Computed values

bare Mo(110), surface Mo atom (bonded to 10 Mo, and to O and Ru of the adsorbate; level with the adsorbate-free surface's top heavy atom; one of 3 alike) beside reacted RuO4 (split into ORu (on Mo) and 3 × O (on Mo)), coverage 0.89 per nm² by r²SCAN on r²SCAN+rVV10 geometries (remark: other products may be lower) => Mo Bader charge (ground state) 0.35 e, atoms-in-molecules (AIM) charge on Mo with the core vacancy present and its charge counted -0.12 e, spread of the Mo 3d5/2 initial-state shifts across like atoms (highest minus lowest) 0.21 eV
gaseous bis(benzene)molybdenum (Mo(C6H6)2), Mo atom (bonded to 12 C), molecule in vacuo by r²SCAN on r²SCAN+rVV10 geometries => Mo Bader charge (ground state) 0.99 e, atoms-in-molecules (AIM) charge on Mo with the core vacancy present and its charge counted 0.83 e
silanol-terminated SiO2 (α-cristobalite, (101) face) with 4.9 single ≡Si–OH sites per nm², Mo atom (in Cl3MoO; bonded to O and 3 Cl, and to O of the surface) of the adsorbed product of the step O-H* + MoOCl4 → O-MoOCl3* + HCl, adsorbed at an areal density of 0.61/nm² by r²SCAN on r²SCAN+rVV10 geometries (remark: the product may have lower forms) => Mo Bader charge (ground state) 2.51 e
Mo interstitial in a-Pd80Si20, geometry-optimized from the largest cavities, site average by r2SCAN (remark: a learned potential made the glass) => Mo Bader charge at the local minimum 0.96 e, Bader volume of Mo at its equilibrium site 13.5 Å^3, local moment on the Mo atom at its resting site 0.0 μB, nearest-neighbour distance from Mo at its equilibrium position 2.47 Å
amorphous Al2O3 with 7.2 F per nm², Mo atom (in F6Mo; bonded to 6 F, and to O of the surface) of reacted MoF6 (turned into F6MoO (with O from the slab, on Al)), coverage 0.90 per nm² by r²SCAN on r²SCAN+rVV10 geometries (remark: one small patch, and a learned potential made the glass; the surface is metastable, as it has a lower form; other products may be lower) => Mo Bader charge (ground state) 3.00 e
Mo interstitial in a-La2O3, net charge +4, mean of per-cell minimum-energy sites by r2SCAN (remark: a learned potential made the glass) => Bader charge of Mo 2.19 e, net spin moment 2 μB
WSi2 (space group I4/mmm), Mo on W's site at the stacking fault on (110), with a shift of 1/4[1-11] by r2SCAN => QTAIM charge of Mo in the site adjacent to the fault plane 0.15 e, nearest-neighbor distance of Mo on the site nearest the fault plane 2.587 Å, QTAIM charge of Mo at a site remote from the fault 0.18 e, d_NN(Mo) far from the fault 2.607 Å, ΔV_rel at a site remote from the fault plane -0.2 Å^3
single Mo atom on freestanding 1H-phase WSe2 monolayer with two Se vacancies on opposite faces at nearest sites, where the adatom comes to rest by r²SCAN+rVV10 => Bader charge of Mo 0.26 e, Hirshfeld atomic spin moment, Mo 0.00 μB, net spin moment 0 μB, distance of closest approach between Mo and W atoms 2.41 Å, distance of closest approach between Mo and Se atoms 2.74 Å